Simulation summary

At the r²SCAN+rVV10 level, ordered ZnSnSb0.5P1.5(001) [C2, No. 5] (outermost layer a half-occupied layer of Sb, subsurface Zn) shows a vertical relaxation of surface antimony (negative towards the centre of the slab) of -0.08 angstrom.
According to r²SCAN with HSE06 band edges, Se on S's site in Th2S5 [Pbcn] (site 8d at 0.1 0.4 0.15, in the growth that favours it most) (remark: further charges may be stable) has an energy of formation for net charge +2 with the electron chemical potential at the VBM of -0.12 eV, an energy of formation for net charge 0 with the electron chemical potential at the VBM of 0.15 eV, an energy of formation for net charge -1 with the electron chemical potential at the VBM of 2.77 eV and an energy of formation for net charge -2 with the electron chemical potential at the VBM of 5.36 eV.
According to r²SCAN+rVV10, the (010) surface of HgZn3Te4 [Pmn21] (ending in HgZnTe over Te) has a specific surface energy of 0.33 J/m².
At the r²SCAN with HSE06 band edges level, a beryllium monovacancy (V(Be)) in LiBeP [P4/nmm, No. 129] (in the growth that favours it most) shows an energy of formation for net charge +2 with the electron chemical potential at the VBM of 2.26 eV, an energy of formation for net charge 0 with the electron chemical potential at the VBM of 1.88 eV and an energy of formation for net charge -2 with the electron chemical potential at the VBM of 2.39 eV.
At the HSE06 level, C2H8Cl2CuN4(100) [C2/c, No. 15] (outermost layer H, subsurface H, C, H, H and H, from the bulk band edges) shows an E_vac − E_VBM of 6.17 eV.
According to r²SCAN, CaBiVO5(001) [Pbca, No. 61] (outermost layer O, subsurface O) has a specific surface energy of 0.76 J/m².
At the r²SCAN level, the (11-20) surface of Ca3Au4 [R-3] (ending in half a plane of Au over Ca) shows a vertical relaxation of surface gold (negative towards the centre of the slab) of -0.31 angstrom.
At the HSE06 level, an oxygen substitutional on chlorine (O(Cl)) in AgAuCl4 [C2/c, No. 15] (site 8f at 0.12 0.02 0.41) shows a (0/-1) CTL above the VBM of 1.54 eV and a (0/-1) CTL below the CBM of 0.23 eV.
At the r²SCAN level, CaHf2Rh3(100) [P4/mmm, No. 123] (outermost layer a half-occupied layer of CaHf2, subsurface 3 Rh) shows a specific surface energy of 2.07 J/m².
According to r²SCAN with HSE06 band edges, C on N's site in BeGeN2 [Pna21] (site 4a at 0.09 0.63 0.39) has a zero-phonon line for electron capture in charge state 0 of 3.44 eV, a lattice relaxation energy for electron capture by the 0 charge state of 0.83 eV, a mean phonon energy of the q → q − 1 electron-capture transition with q = 0 of 84 meV, a S (Huang–Rhys, lower bound) for e⁻ capture at q = 0 of 9.9, a classical electron capture barrier for charge state 0 of 2.04 eV and an emission maximum assuming radiative electron capture by a center of charge 0 of 2.61 eV.
According to r²SCAN, the (011) surface of Y2WO6 [P212121] (ending in half a plane of O over O) has a computed energy gap at the surface of 3.29 eV.
According to r²SCAN+rVV10, CsBi2Br7(001) [P-1, No. 2] (outermost layer Br, subsurface Br and Bi) has an empty surface state depth below EC of 0.16 eV and a mean tensile surface stress (τ11 + τ22)/2 of 0.1 N/m.